- rhombohedral Ru$_2$CoCu intermetallic (space group R$\bar{3}$m, #166): PBEsol longitudinal speed of sound in a polycrystal 6.322 km/s, transverse speed of sound in a polycrystal 3.477 km/s, elastic Debye temperature 500.7 K
- hexagonal WAlB$_4$ (tungsten aluminum boride) (space group P6/mmm, #191): HSE12s elastic constant C33 468.4 GPa, elastic constant C44 56.40 GPa, Poisson's ratio (Hill average) 0.289, longitudinal speed of sound in a polycrystal 7.212 km/s, transverse speed of sound in a polycrystal 3.931 km/s, elastic Debye temperature 638.9 K
- Cs2NaTaSe4 (space group I-42m): vdW-DF3-opt1 mean electron mass 0.75 m_e
- tetragonal Ag$_2$InBS$_4$ (space group I$\bar{4}$, #82), biaxial ε$_∥$ = +1%, (001) plane: PET-OMat-S (machine-learned potential) energy relative to the unstrained cell 0.803 meV/atom, mean in-plane stress, positive in tension 0.618 GPa
- cubic CaPb$_3$F$_8$ (calcium lead fluoride) (space group Pm$\bar{3}$m, #221): rSCAN (remark: doubtful: it includes the strain energy of another functional's geometry) energy of mixing from CaF2 and PbF2 in the Fm-3m structure 13.20 meV/atom
- trigonal Hf$_3$S$_2$Se$_3$Te (space group P3m1, #156), -2.4% biaxial strain in (0001), no Poisson relaxation: rVV10 lowest optical phonon at the zone centre (negative if imaginary) 19.78 cm⁻¹
- rock-salt ZrN (space group Fm$\bar{3}$m, #225): PBEsol bulk modulus 271 GPa; vs expt.: bulk modulus = 248 GPa
- rhombohedral SrZnO$_2$ (strontium zinc oxide) (space group R$\bar{3}$m, #166): rigid-ion Morse (force field) (remark: doubtful: it relaxed to a cell whose proportions differ from the given one's by over 8%) lowest optical phonon at the zone centre (negative if imaginary) -81.96 cm⁻¹
- cubic GaNbO$_4$ (gallium niobium oxide) (space group F$\bar{4}$3m, #216), +1.5% [110] uniaxial strain, lateral dimensions fixed: PET-OMat-S (machine-learned potential) energy relative to the unstrained cell 2.030 meV/atom, uniaxial stress, positive in tension 1.662 GPa
- orthorhombic Cu$_4$AgIn intermetallic (space group Cmmm, #65): PBEsol density of states within about 0.2 eV of the Fermi level 0.315 states/eV per atom
- trigonal CoNi$_3$Pt$_2$ intermetallic (space group P3m1, #156): LDA net moment 0.67 μB/atom
- tetragonal Sc$_2$HfMn intermetallic (space group P4/mmm, #123): HSE06 net moment 1.11 μB/atom